Calculated properties

Compound  Space group  System  Method  Remark  Most acute bond angle at the selenium core [degrees]  Upper limit of the bond-angle range at the Se core [degrees]  Minimum relative change in atomic Voronoi volume at the Se core, relative to bulk [%]  Maximum Voronoi volumetric strain of an atom at the Se core, relative to bulk [%]
zinc selenide (ZnSe)  #216  30° Shockley partials, Burgers vector 1/6⟨112⟩, line along ⟨110⟩, glide plane (111), core structure: glide set, unreconstructed, dipole array with cores 19 Å apart  r²SCAN  not checked against measurements  84  136  -2.3  9.3